Q: What does RPBE give for NiSi2 in Fm-3m (fluorite-type structure, in shear on (111) along [11-2], other stresses relaxed)?
A: The true shear stress (at 21% shear strain) is 9.57 GPa, the true shear stress (at 23.9% shear strain) is 10.8 GPa, the true shear stress (at 24.5% shear strain) is 10.9 GPa, the true shear stress (at 25.4% shear strain) is 10.7 GPa, the true shear stress (at 26.2% shear strain) is 10.2 GPa and the true shear stress (at 28% shear strain) is 8.83 GPa.